| crystal | space group | case | method | remark | me* [m_0] |
|---|---|---|---|---|---|
| Li10Zn4O9 | P42/nmc | +1.5% isotropic strain within the (001) plane | r2SCAN | - | 0.52 |
| Sc2ZnGeO5 | P3m1 | - | rev-vdW-DF2 | - | 0.51 |
| CuBS2 | P21 | - | LDA | doubtful | 0.96 |
| MgHg2STe2 | Cm | - | HSE06 | - | 0.09 |
| C9H7N5 | P-1 | - | rVV10 | - | 2.84 |
| AuCN | P6mm | - | HSE06+D3 | - | 0.27 |
| HfSn4S7Se3 | P3m1 | - | SOGGA | - | 0.43 |
| RbAgC2 | P42/mmc | - | r2SCAN+rVV10 | doubtful: it relaxed to a cell whose proportions differ from the given one's by over 8% | 0.38 |
| HfZr2S4Se2 | P-3m1 | - | r2SCAN+D3(BJ) | - | 0.60 |
| Cd2HgZnTe4 | Pm | - | LDA | - | 0.04 |
| C15H15N3O2 | P-1 | pressurized to 3 GPa | HSE06+D3(BJ) | - | 2.05 |
| CuMnO2 | P-1 | - | PBEsol | - | 0.94 |
| Hf3GeO8 | Cmmm | - | r2SCAN | doubtful | 0.52 |
| PbZrSi2O7 | C2 | using the CaZrSi2O7 cell parameters | HSE06 | - | 1.01 |
| Sr3MgFe2O9 | P-3m1 | -1.5% isotropic strain within the (0001) plane | SOGGA11 | doubtful | 2.42 |
| C10F4N4S4 | P21/c | on the lattice of C10H4N4S4 | HSE03 | - | 2.39 |
| C4Cl4S3 | P-1 | pressurized to 1.5 GPa | HSE06+D3(BJ) | - | 1.19 |
| Si2CN4 | Aea2 | -1% uniaxial strain along [010] | WC | - | 0.95 |
| AuInS2 | P42/m | - | mBJ | - | 2.01 |
| InGa3Al4N8 | P3m1 | pressurized to 3 GPa | PBEsol | - | 0.30 |
| Ac2SeTeCl2 | P-3m1 | - | TASK | - | 0.39 |
| tetragonal SrZrO3 | I4/mcm | at 6 GPa | LDA | - | 0.71 |
| Zn2SnGeP4 | C2 | ordered C2 structure | PBEsol | doubtful | 0.09 |
| Sr2HFBr2 | P-4m2 | - | MVS | - | 0.52 |